KNaO (Cmmm); WC (remark: doubtful: it includes the strain energy of another functional's geometry); energy relative to the composition-weighted average of K2O and Na2O in their P42/mnm forms 13.24 meV/atom
IrPt3Sb8 (R-3), neutral He interstitial, 24-atom cell; r²SCAN; DOS near E_F (about ±0.4 eV) 0.353 states/eV per atom
rhombohedral Ga2Al2NP3 (R3m); SevenNet-0+D3(BJ) (machine-learned potential); shear modulus (VRH average) 32.73 GPa; polycrystalline Young's modulus (Hill) 87.85 GPa; single-crystal elastic constant C11 125.8 GPa; single-crystal elastic constant C12 68.67 GPa; single-crystal elastic constant C13 67.20 GPa; single-crystal elastic constant C33 190.4 GPa
GdCuOSe (P4/nmm), (100) surface, 7.8 Å film; PBEsol; ionisation energy 3.68 eV
orthorhombic Ni7LiCu4 (Pmm2); r²SCAN; cell volume per atom 10.8 A^3/atom
MnFeAs (F-43m); PET-OMat-S (machine-learned potential) (remark: without LO-TO splitting); highest Γ-point phonon frequency 281 cm-1
PtAg3 (Pm-3m); AM05 (remark: doubtful); DOS near E_F (about ±0.4 eV) 0.305 states/eV per atom
Mn3Co5Ni2 (P4/mmm), (110) surface, 5.2 Å film; HSE06 (remark: not the ground state); DOS near E_F (about ±0.2 eV) 0.221 states/eV per atom; spin polarisation of the electronic states near the Fermi level 10.85 %; largest atomic spin magnetic moment 4.220 μ_B
monoclinic InAl2P3(010) (Cc), 11.9 Å slab; HSE06; computed lowest direct band-gap energy E_dir 2.401 eV
orthorhombic BaSnBi2(110) (Cmcm), 9.0 Å slab; PBEsol; computed E_g 0.00 eV
Pd7Au2 (P-31m), neutral Au-on-Pd antisite (next to 2 Au and 10 Pd), 27-atom cell; r²SCAN; mean radial shift ⟨Δr⟩ of the defect's first neighbours (negative if inward) 0.013 Å; maximum host-atom displacement 0.017 Å
tetragonal In3PAsSb (P-4m2), neutral native indium interstitial (In_{i}), 24 atoms per supercell, pure elements as reference; r2SCAN+rVV10 (remark: doubtful); E_f 2.00 eV
orthorhombic Ti5Te (Cmmm); WC; DOS near E_F (about ±0.2 eV) 1.352 states/eV per atom
tetragonal BaBi4O6Cl2 (I4/mmm), substitutional sulfur on the chlorine site (S_{Cl}), 1/4 substitution; r2SCAN+D3(BJ); unit-cell parameter a 3.900 Å; unit-cell parameter c 31.96 Å; average of the 21 shortest interatomic distances from the doping site 3.597 Å; ΔV_atom/V_atom -0.241 %
monoclinic HfCl2Br2 (P2/c), substitutional tellurium on the bromine site (Te_{Br}), 1/12 substitution; r2SCAN+D3(BJ); computed largest E_g near the Fermi energy 1.473 eV; computed gap between the highest occupied and lowest unoccupied levels 0.754 eV
orthorhombic barium copper tin selenide (Ama2), substitutional lead on the tin site (Pb_{Sn}), 1/4 substitution; HSE12s; computed gap between the highest occupied and lowest unoccupied levels 1.398 eV